Calculated properties

Q: What does r²SCAN+SOC give for the (101) surface of TaPt (P4/mmm) (13.8 Å film)?
A: The calculated energy band gap is 0.00 eV.
Measurements on bulk TaPt (phase not stated) find a band gap of 0 eV (a metal, no gap).

Task: estimate the HISS result for Sc3ZnAl2 (P4/mmm).
Answer: calculated energy band gap 0.00 eV

Q: What does GGA-PBEsol give for AuAg2In (P-3m1)?
A: The calculated energy band gap is 0.00 eV.

Q: What does B1WC give for MgGa2SnAs4 (I-42m)?
A: The calculated energy band gap is 1.19 eV.

Q: What does HSE give for the (100) ZrNb2N surface (P4/nmm) (9.8 Å film)?
A: The calculated energy band gap is 0.00 eV.

Task: estimate the GGA-PBEsol result for KO3I (P21/m).
Answer: calculated energy band gap 3.00 eV
When KO3I (P1) is measured, the optical gap is 4.02 eV (single crystal, 298 K, optical absorption edge).

Q: What does LDA give for an atomically thin sheet of Hf3TiSe8 (R-3m) (1 layer) (remark: doubtful: the gap is so narrow that the bands may be crossed or inverted)?
A: The calculated energy band gap is 0.08 eV.

Q: What does HSE06+D3 give for CdPSe2S (C2/m)?
A: The calculated energy band gap is 2.33 eV.

Q: What does HSE06+D3 give for an atomically thin sheet of HfTiS2Se2 (C2/m) (4 layers)?
A: The calculated energy band gap is 0.70 eV.

Task: estimate the HSE result for the (010) BaMg2S3 surface (Immm) (10.3 Å film).
Answer: calculated energy band gap 3.08 eV

Q: What does WC give for Pt2PdNi3 (P3m1)?
A: The calculated energy band gap is 0.00 eV.

Task: estimate the r²SCAN result for the (001) NiNbO4 surface (C2/m) (18.4 Å film).
Answer: calculated energy band gap 0.00 eV

Q: What does AM05 give for the (010) surface of Na2Cu2ZrS4 (C2/m) (3.7 Å film)?
A: The calculated energy band gap is 2.19 eV.

Task: estimate the r²SCAN+SOC result for the (001) ZrPdSb surface (Pnma) (11.9 Å film).
Answer: calculated energy band gap 0.00 eV

Task: estimate the GGA-PBEsol result for the (010) calcium peroxide surface (C2/c) (7.1 Å film).
Answer: calculated energy band gap 2.69 eV

Task: estimate the N12-SX result for a (110) film of SrCaSn (about 11 Å thick, with Pb for the outermost Ca).
Answer: calculated energy band gap 0.20 eV

Task: estimate the HSE result for Zn4S3Te (Cm).
Answer: calculated energy band gap 1.26 eV

Task: estimate the LDA result for the (100) ScRhCu2 surface (I4/mmm) (7.3 Å film).
Answer: calculated energy band gap 0.00 eV

Q: What does HSE give for a film with its surfaces parallel to the (10-11) planes of CoPt4 (about 7 Å thick ({733} on the underlying cubic axes), with Ir for the outermost Pt)?
A: The calculated energy band gap is 0.00 eV.

Task: estimate the r²SCAN+D3(BJ) result for TaTe3 (P2_1/m).
Answer: calculated energy band gap 0.00 eV

Task: estimate the HSE result for the (10-10) surface of ZrIrP (P-62m) (5.5 Å film).
Answer: calculated energy band gap 0.00 eV

Q: What does HSE give for a film with its surfaces parallel to the (110) planes of MgY2Sc (about 7 Å thick, with Al for the outermost Mg)?
A: The calculated energy band gap is 0.00 eV.

Q: What does GGA-PBEsol give for a film with its surfaces parallel to the (100) planes of ZrCo2P2 (about 7 Å thick (on the ordered crystal's own axes), with Cu for the outermost Co)?
A: The calculated energy band gap is 0.00 eV.

Task: estimate the r²SCAN result for the (110) surface of Co5Si (P4/mmm) (5.4 Å film).
Answer: calculated energy band gap 0.00 eV